SCAN+rVV10 run on (11-20) LuTeH surface (P-6m2, hexagonal), 3.9 Å film (remark: doubtful: it includes the strain energy of another functional's geometry) finished: surface energy = 0.64 J/m²
optB86b-vdW run on Ca2MgWN4 (Pmn21), (010) surface, 12.8 Å film (remark: doubtful: it includes the strain energy of another functional's geometry) finished: surface energy = 1.07 J/m²
r²SCAN run on Co3Ag2Cu3 (Cm, monoclinic), neutral cobalt vacancy (next to 5 Ag, 2 Co and 5 Cu), 24-atom cell finished: density of states within about 0.4 eV of the Fermi level = 0.579 states/eV per atom, spin polarisation near the Fermi level = -52.28 %, net spin moment of the cell = 15.05 μB, largest spin moment on one atom = 2.005 μB
r²SCAN+SOC run on (11-20) CaMgAu4In2 surface (R-3m, rhombohedral), 11.9 Å film (remark: doubtful: it includes the strain energy of another functional's geometry) finished: surface energy = 0.78 J/m²
GGA-PBEsol run on CdZn2S3 (P63mc, hexagonal), substitutional gold impurity at the zinc site (site 2 of 2), 1 in 16 (remark: doubtful: the moment doesn't fit the electron count, so bands are partly filled on this k-mesh) finished: net spin moment of the cell = 0.556 μB, largest spin moment on one atom = 0.130 μB
r²SCAN run on TaW6Mo (Cmmm, orthorhombic), neutral tantalum vacancy, 32-atom cell finished: density of states within about 0.4 eV of the Fermi level = 0.450 states/eV per atom
r²SCAN run on (110) ordered Rb0.2K0.8F surface (C2/m, monoclinic), 10.8 Å film finished: surface energy = 0.53 J/m²
MACE-MPA-0 (machine-learned potential) run on YRu4Sn6 (I-42m, tetragonal), substitutional silicon impurity at the tin site (site 1 of 2), 1 in 18 finished: substitution energy = -0.09 eV
PET-MAD-S 1.6 (machine-learned potential) run on BiO2 (C2/c), P substituting for Bi (6-fold site), 1 in 12 finished: substitution energy = -2.35 eV
GGA-PBEsol run on HfFeAl5 (P4/mmm, tetragonal), substitutional molybdenum impurity at the iron site, 1 in 4 finished: density of states within about 0.4 eV of the Fermi level = 0.450 states/eV per atom
HISS+SOC run on (110) LaYSc2O6 surface (Pmn21, orthorhombic), 9.3 Å film finished: ionization potential = 6.19 eV
PET-OMat-S (machine-learned potential) run on TiIr2RhAl4 (R-3m, rhombohedral) (remark: not the ground state) finished: bulk modulus = 173 GPa